Simulation summary

The (11-20) surface of Mg3O2Se in P-3m1 (9.9 Å film) was studied in GGA-PBE, where its vacuum work function equals 3.98 eV.
Within GGA-PBEsol, the (100) surface of HfVB2 in Pmn21 (9.2 Å film) is found to have a vacuum work function of 3.87 eV.
A two-dimensional (2D) nanosheet of ordered FeSe0.5S0.5 was studied in GGA-PBE, where its vacuum work function equals 4.59 eV.
the (001) tetragonal Li4RhH4 surface in I4/m (4.0 Å film) was studied in revPBE, where its vacuum work function equals 2.80 eV.
the (11-20) WC-type vanadium(III) nitride surface (8.1 Å film) was studied in GGA-PBEsol, where its vacuum work function equals 4.15 eV. As measured, VN (Fm-3m) has a work function of 3.56 eV.
A (110)-oriented film of V2CB (about 8 Å thick ({100} on the underlying cubic axes), with Cr for the outermost V) was studied in GGA-PBE, where its vacuum work function equals 4.79 eV.
Within r²SCAN, the (010) monoclinic TaW2Ge2Si4 surface in Cm (4.6 Å film) is found to have a vacuum work function of 4.54 eV.
the (101) tetragonal TiMo5 surface in P4/mmm (6.0 Å film) was studied in LDA, where its vacuum work function equals 4.21 eV.